dissociative ionization of gaseous NbCl4(NCO) into NbCl3(NCO) + Cl⁺ + 2 e⁻ by electron impact by B2GP-PLYP-D3(BJ)//ωB97X-D3(BJ) (remark: not checked against measurements) => 0 K thermochemical threshold energy 16.02 eV
amorphous SiO2 with 4.1 OH per nm², reaction O-H* + CoCp(CO)2 → O-Co(CO)2* + CpH (CoCp(CO)2 = dicarbonyl(cyclopentadienyl)cobalt), 1.45 nm² cell, gas at 10 Pa by transition-state theory on HSE06-D3(BJ)//r2SCAN+rVV10 (remark: r2SCAN+rVV10 missed its lab check on sticking probabilities; a lower path may exist; one patch of a glass that a learned potential made; other bonds change too; the slab has a lower form) => Arrhenius Ea of the reaction from the adsorbed state at 250 °C 1.90 eV, log10 of the rate constant from the adsorbed state in s⁻¹ at 250 °C -5.2, log10 of the rate constant of the reverse reaction in s⁻¹ at 250 °C 5.0, log10 γ (γ = reaction probability per collision) at 250 °C -14.7
the reaction CHCHC* → CHC* + CH* on Co(0001) by RPBE//rev-vdW-DF2 (remark: not checked against measurements) => ΔE of reaction with adsorbates at infinite separation -0.01 eV
hydroxylated tetragonal SrTiO3(001), SrO-ended, with 3.3 OH that bridge two Sr and 3.3 lattice OH per nm², surface Ti atom (bonded to 6 O; 3.6 Å below the surface's top heavy atom; one of 4 alike) by PBEsol ΔSCF on r2SCAN+rVV10 geometries (remark: its lab check passed, but had no case like this; the real surface's full reconstruction is left out; the surface is metastable, as it has a lower form; its calibration, in a metal, may not carry over; less sure for a transition metal in a compound) => EB(Ti 2p3/2) (E_vac = 0, calibrated to one experimental line) 460.25 eV
fluorinated monoclinic HfO2(-111), with 18.3 F per nm², ligand transfer F* + AlCl(CH3)2 → Cl* + AlF(CH3)2, which hands Cl to a top Hf atom (originally bonded to 5 F and 3 O), 1.31 nm² cell by transition-state theory on ωB97M-V//r2SCAN+rVV10 (remark: r2SCAN+rVV10 missed its lab check on barriers; a lower path may exist; the products lie above the transition state; the starting site has a lower form; the surface is metastable, as it has a lower form) => log10 of the surface reaction rate constant in s⁻¹ at 150 °C, from the adsorbed state 4.0, log10 of the surface reaction rate constant in s⁻¹ at 250 °C, from the adsorbed state 5.6, log10 of the surface reaction rate constant in s⁻¹ at 350 °C, from the adsorbed state 6.7
wurtzite gallium nitride, N_i–B_Ga complex, charge-state-specific ground-state geometry by DFT-HSE06 (remark: not checked against measurements) => algebraically smallest eigenvalue of Pij, the elastic dipole tensor, in the +1 charge state with EF at the valence-band edge (positive if the crystal expands) -6.4 eV, P2 (principal elastic dipole components ordered P1 ≤ P2 ≤ P3, positive = expansive), q = +1, EF = E_VBM -4.2 eV, largest eigenvalue of the defect force-dipole tensor at charge +1, with the Fermi level at the valence band edge (positive when the defect expands the lattice) 9.8 eV
interstitial H in the SiO2/Si(111) interface region, 2.5 Å on the Si side of interface 2, coordinated by 2 Si at charge +1 and by 1 Si at charge -1 by DFT-HSE06 (remark: one site in one model; a metastable level; this method missed its lab check) => (0/-1) charge transition level above the VBM of amorphous SiO2 4.26 eV, thermodynamic transition level (0/-1), energy below the conduction band minimum of amorphous SiO2 3.21 eV
gaseous MoO2Me, name: methyldioxomolybdenum by ωB97M-V//ωB97X-D3(BJ) (remark: not checked against measurements) => vertical IE 8.91 eV, adiabatic ionization energy 8.64 eV, electron affinity at the fixed neutral geometry 1.59 eV
gaseous GeI4⁺, doublet, rearranged, cation of: germanium tetraiodide by ωB97X-D3(BJ) => Hirshfeld atomic charge of Ge 0.25 e, least positive iodine partial atomic charge (Hirshfeld) 0.12 e, most positive Hirshfeld charge on a single I atom 0.25 e, spin population (Hirshfeld) of the germanium atom 0.01, least positive Hirshfeld spin population of any iodine atom -0.01, maximum Hirshfeld spin population on a single I atom 0.50
YAl3N4 (No. 8), Fe_Al defect, ordered alloy, Wyckoff position 2a, coordinated by 4 N at an average distance of 1.96 Å by r2SCAN with HSE06 band edges (remark: this method missed its lab check on levels) => zero-phonon energy for hole capture at a centre of charge -1 2.66 eV, Franck–Condon relaxation energy on hole trapping by the -1 charge state 0.97 eV, average phonon energy for hole capture in charge state -1 42 meV, Huang–Rhys factor (lower bound) for hole capture in the -1 charge state 23.0, classical barrier ΔEb for non-radiative hole capture in the -1 charge state 0.73 eV, spectral width of the emission at T = 300 K (h⁺ capture, initial q = -1) 0.58 eV
gas-phase DEA channel BCl3(thf) + e⁻ → Cl⁻ + BCl2(thf), thf: tetrahydrofuran by r2SCAN-D4//ωB97X-D3(BJ) (remark: not checked against measurements) => 0 K thermochemical threshold energy 1.24 eV
HF2⁻-induced splitting of Si(OSiH3)2(OH)-OH (SiO2 model cluster) at its Si–O bond under aqueous conditions, 3 additional explicit H₂O, etchant at 1 mol L⁻¹, associative reaction path by ωB97M-V/SMD//B3LYP-D4 (remark: this method missed its lab check; the change with temperature is unreliable) => Gibbs energy of activation at 80 °C taken as the largest increase from the reactants or any preceding minimum 61.1 kJ/mol, base-10 logarithm of the per-bond Eyring rate in s⁻¹ at 80 °C and an etchant concentration of 1 mol L⁻¹ 3.8
unimolecular decomposition of RuOI(g) to RuI(g) and O(g) by CCSD(T)//ωB97X-D3(BJ) (remark: not checked against measurements; some of this molecule's thresholds have a large triples correction; a ground state's spin is unsure) => bond dissociation energy D_0 4.79 eV
bare TiN(100), reaction hexyne → C6H9* + H* (by C-H scission, with the H going to the surface's N; hexyne = 3-hexyne), 1.16 nm² cell by RPBE//r2SCAN+rVV10 (remark: r2SCAN+rVV10 missed its lab check on barriers) => Ea from the adsorbed state 1.23 eV, apparent activation energy relative to the separated reactants 1.56 eV
Ir(acac) adsorbed on Ir(111), acac: acetylacetonate by rev-vdW-DF2 (remark: this method missed its lab check) => ΔEf [Ir(s), CH4(g), H2O(g), H2(g) reference] 5.50 eV
low-density a-InGaZnO4 (ρ = 5.53 g/cm³), O atom (bonded to 1 In and 2 Ga; 3.46 Å from the defect) at an O vacancy (charge 0; the missing O was bonded to 1 Ga and 2 Zn; nearest metals Ga at 1.4 Å, Zn at 1.8 Å, Ga at 2.9 Å, Zn at 3.1 Å and Ga at 3.8 Å) by DFT-r2SCAN (remark: not checked against measurements; a learned potential made the glass; with the core hole its sign may differ) => initial-state oxygen 1s core-electron binding energy minus its mean value in the film without defects 0.14 eV, defect-induced initial-state shift in the O 1s binding energy of the same atom -0.16 eV